With r2SCAN on HSE06 geometries, we obtain for P on N's site next to interstitial Be in wurtzite GaN (P63mc) (charge +1, spin 1/2, about Cs symmetry, nucleus: Ga with 3 N at 1.92 Å and 1 P at 2.24 Å, 4.3 Å from the atom with the most spin) (remark: this charge is never the stable one; the isotropic part lacks core polarization; in a test radical the isotropic part was over 25% off the all-electron value) an isotropic ⁶⁹Ga hyperfine coupling a of 201 MHz and an axial ⁶⁹Ga hyperfine coupling b (A∥ = a + 2b) of 7.33 MHz.